Simulation summary

O2 Rb2 [P6₂] (start: HSE06) was studied in derived from G0W0 from HSE06, where its G0W0 correction to the HSE06 band gap equals 1.62 eV.
Li2 Mg1 O4 Ti1 [I-4m2] was studied in derived from G0W0 from HSE06, where its G0W0 correction to the HSE06 band gap equals 1.00 eV.
Mg1 Se2 [Pnnm] was studied in derived from G0W0 from HSE06, where its G0W0 correction to the HSE06 band gap equals 0.76 eV.
Within derived from G0W0 from HSE06, cubic perovskite CsCdBr₃ (start: HSE06) is found to have a G0W0 correction to the HSE06 band gap of 1.17 eV.
trigonal Cs3Bi2Cl9 [P-3m1] (start: HSE06) was studied in derived from G0W0 from HSE06, where its G0W0 correction to the HSE06 band gap equals 1.42 eV.
Within derived from G0W0 from HSE06, Cl4 O2 Rb3 Sb1 [P4/mbm] (start: HSE06) is found to have a G0W0 correction to the HSE06 band gap of 0.86 eV.
Sr3AsCl3 [Pm-3m] was studied in derived from G0W0 from HSE06, where its G0W0 correction to the HSE06 band gap equals 1.26 eV.
H1 K3 O3 Sn2 [P-3m1] (start: HSE06) was studied in derived from G0W0 from HSE06, where its G0W0 correction to the HSE06 band gap equals 1.05 eV.
LiTlTeCl6 [P312] (start: HSE06) was studied in derived from G0W0 from HSE06, where its G0W0 correction to the HSE06 band gap equals 1.20 eV.